Calculated properties

1. In3GaSe2S2 (space group P3m1): r²SCAN+D3(BJ) cell parameter a 3.872 Å, lattice parameter c 32.92 Å
2. C6Ta5W (space group C2/m, No. 12), substitutional Si impurity at the C site (SiC) (next to 4 Ta and 2 W), 1 out of 18: r²SCAN+SOC (remark: doubtful: it includes the strain energy of another functional's geometry) substitution energy 3.33 eV
3. AlGa3S2Se2 (space group P3m1, No. 156): r²SCAN+D3(BJ) cell parameter a 3.663 Å, lattice parameter c 15.86 Å
4. AgBa4Mg3 (space group P4/mmm, No. 123), (110) facet, 5.9 Å thick: r2SCAN meta-GGA specific surface energy 0.41 J m⁻²
5. LiY3 (space group P63/mmc, No. 194): HSE06 hybrid DFT electronic DOS in a window of about ±0.4 eV centered on the Fermi energy 1.284 states/eV per atom
6. cubic BaFeO3, substitutional Cr impurity at the Fe site (CrFe), 1 out of 7: DFT (PBEsol) substitution energy -2.14 eV
7. ordered Mg0.625Cd0.375S (space group P-4, No. 81), neutral Mg antisite on the Cd site (MgCd) (site 2 of 2), 32-atom cell, μi = μi(pure element): PET-OMat-S (machine-learned potential) formation energy -1.53 eV
8. β-GaSe (space group P63/mmc), Ni substituting for Ga, 1 in 16: TM total spin magnetic moment of the cell 1 Bohr magnetons, largest on-site spin moment 0.708 Bohr magnetons